First-principles data

* Hf2TiNbN (P4/mmm): DFT (r2SCAN) per-atom electron population of the occupied N(2p) states 4.1, N 2p-band center vs. EF (occupied states) -5.09 eV
* Sc₄Bi₂SbTe (P2/m): r²SCAN+rVV10 Drude plasma frequency 3.40 eV, vF,rms 6.09 ×10⁵ m/s, resistivity–mean free path product (ρλ) 26.1 ×10⁻¹⁶ Ω m², smallest intraband plasma frequency 3.37 eV, largest principal value of ωp 3.43 eV, product of resistivity and electron mean free path along the most favourable axis 25.8 ×10⁻¹⁶ Ω m²
* Ba₂Pd₃Sn (R-3m), 119Sn Mössbauer parameters: DFT (r2SCAN) δ(Sn) relative to CaSnO₃ or SnO₂ 1.63 mm/s, Sn quadrupole splitting -0.71 mm/s, principal EFG component Vzz at the Sn site 8.58 ×10²¹ V/m², ηQ(Sn) 0.00
* Aurivillius-phase SrBi2Ta2O9 (Cmc21): r²SCAN shifted to the HSE06 gap direct absorption edge (α = 1 μm⁻¹) 4.49 eV, computed energy difference ΔE (absorption onset minus band gap) 0.72 eV, direct absorption edge (α = 10 μm⁻¹) 5.06 eV, direct-transition absorption coefficient α(589 nm) 0.00 per μm, ideal solar cell efficiency η (thickness L = 0.5 μm, direct absorption) 0.0 %
* Ba6OSe3S2 (C2/m): DFT (r2SCAN) bandgap (r2SCAN, SOC not included) 2.26 eV
* Sc₄HfPt₅ (P4/mmm): DFT (r2SCAN) (remark: metallic, and in good metals electrons carry most of the heat) bulk-to-shear modulus ratio 3.41, longitudinal elastic wave velocity (vl) 4.05 km s⁻¹, sound velocity vT (shear mode) 1.86 km s⁻¹, average sound velocity 2.10 km s⁻¹, Debye characteristic temperature 238 K, minimum lattice contribution to the thermal conductivity 0.63 W/(m K)
* Pt₃Cu₂Zn (P-3m1): DFT (r2SCAN) cell volume per atom 13.6 A^3/atom
* BaZnSiO₄ (P6₃): r²SCAN+SOC r2SCAN-calculated gap including spin-orbit effects 4.28 eV
* AgAu₂Zn (Cmmm): DFT (r2SCAN) real part of the dielectric function at 633 nm -16, imaginary dielectric function ε2(633 nm) 6.7
* RbAu₄Ga₄ (I4/m): DFT (r2SCAN) per-atom electron population of the occupied Rb(4p) states 6.0, Rb 4p-band center vs. EF (occupied states) -12.11 eV, per-atom electron population of the occupied Au(5d) states 9.6, Au 5d-band center vs. EF (occupied states) -5.17 eV, per-atom electron population of the occupied Ga(4s) states 1.3, Ga 4s-band center vs. EF (occupied states) -6.60 eV
* NbTcS4 (Pm): hybrid DFT (HSE06) computed bandgap energy 0.94 eV
* Sc₄PtGe₃ (Pmm2): DFT (r2SCAN) per-atom electron population of the occupied Sc(3d) states 1.8, Sc 3d-band center vs. EF (occupied states) -1.98 eV, per-atom electron population of the occupied Pt(5d) states 9.0, Pt 5d-band center vs. EF (occupied states) -3.76 eV, per-atom electron population of the occupied Ge(4s) states 1.4, Ge 4s-band center vs. EF (occupied states) -8.89 eV
* Ni(SO₄)₂ (R3): r²SCAN+U computed lowest direct bandgap 0.42 eV
* Zn3TeSe2 (Cc): r²SCAN+rVV10 single-crystal elastic constant C46 -10.1 GPa
* Rb₂CeSm₂Se₆ (C2/m): r²SCAN+rVV10 splitting of the top two valence bands 0.00 eV
* CoIr₂Pd (R-3m): DFT (r2SCAN) principal EFG component Vzz at the Co site -3.95 ×10²¹ V/m², ηQ(Co) 0.00, magnitude of the Co quadrupole coupling constant 40.1 MHz, highest pure quadrupole resonance frequency of cobalt 8.59 MHz, principal EFG component Vzz at the Pd site 2.95 ×10²¹ V/m², ηQ(Pd) 0.00
* MgBe₂F₆ (C2/c): DFT (r2SCAN) magnitude of the Be quadrupole coupling constant 0.277 MHz, highest pure quadrupole resonance frequency of beryllium 0.154 MHz
* SrY₃In₄ (P4/mmm): DFT (r2SCAN) orbital-resolved DOS at EF for Sr 4d (eV⁻¹ per Sr atom) 0.35, orbital-resolved DOS at EF for Y 4d (eV⁻¹ per Y atom) 0.81, orbital-resolved DOS at EF for In 5s (eV⁻¹ per In atom) 0.036, orbital-resolved DOS at EF for In 5p (eV⁻¹ per In atom) 0.24
* DyIrGe₂ (Immm): DFT (r2SCAN) real part of the dielectric function at 633 nm 7.9, imaginary dielectric function ε2(633 nm) 14
* AcPd₄Al (Cmmm): DFT (r2SCAN) orbital-resolved DOS at EF for Ac 6d (eV⁻¹ per Ac atom) 0.29, orbital-resolved DOS at EF for Ac 5f (eV⁻¹ per Ac atom) 0.062, orbital-resolved DOS at EF for Pd 4d (eV⁻¹ per Pd atom) 0.11, orbital-resolved DOS at EF for Al 3p (eV⁻¹ per Al atom) 0.36
* Co₆AlSi (P4/mmm): DFT (r2SCAN) cell volume per atom 11.0 A^3/atom
* Tl4TeSe4 (C2/m): r²SCAN+rVV10 DOS at the Fermi level (SOC included) 0.014 per eV per atom
* AcCuIO₆ (C2): r²SCAN shifted to the HSE06 gap direct absorption edge (α = 1 μm⁻¹) 3.50 eV, computed energy difference ΔE (absorption onset minus band gap) 0.00 eV, direct absorption edge (α = 10 μm⁻¹) 3.54 eV, direct-transition absorption coefficient α(589 nm) 0.00 per μm, ideal solar cell efficiency η (thickness L = 0.5 μm, direct absorption) 1.1 %
* LiFe2Cl6 (C2): r²SCAN+U+rVV10 Curie-Weiss temperature θCW -84 K
* La6ZrO12 (R-3): DFT (r2SCAN) crystal density 5.96 g cm⁻³
* Y(SeO₄)F (C2/m): DFT (r2SCAN) single-crystal elastic constant C44 14.5 GPa, single-crystal elastic constant C55 41.8 GPa, single-crystal elastic constant C66 13.7 GPa, single-crystal elastic constant C15 10.6 GPa, single-crystal elastic constant C25 -4.3 GPa, single-crystal elastic constant C35 10.7 GPa
* Y5GeTe4 (I4/m): r²SCAN+rVV10 shear modulus 36.7 GPa, elastic modulus 92.9 GPa, ν 0.27, crystal density 6.03 g cm⁻³, hydrostatic bulk modulus 66.5 GPa, elastic anisotropy index Aᵁ 1.4
* L12 ErPt₃: DFT (r2SCAN) shear modulus 82.2 GPa, elastic modulus 216 GPa, ν 0.32, crystal density 18.6 g cm⁻³, hydrostatic bulk modulus 196 GPa, elastic anisotropy index Aᵁ 0.26
* Cs₂NbCl₂F₄ (C2/m): r²SCAN+rVV10 E_form -2.88 eV per atom
* Sr₂Pd₃Ge₄Si (P-4m2): DFT (r2SCAN) Drude plasma frequency 4.30 eV, vF,rms 6.18 ×10⁵ m/s, resistivity–mean free path product (ρλ) 17.6 ×10⁻¹⁶ Ω m², smallest intraband plasma frequency 2.24 eV, largest principal value of ωp 5.03 eV, product of resistivity and electron mean free path along the most favourable axis 13.1 ×10⁻¹⁶ Ω m²
* Ti₂RhAl (I4/mmm): DFT (r2SCAN) absorptive part of the interband relative permittivity at 3 eV 17, absorptive part of the interband relative permittivity at 5 eV 9.8
* La₂Co₃Si (R-3m): DFT (r2SCAN) computed bandgap energy 0.00 eV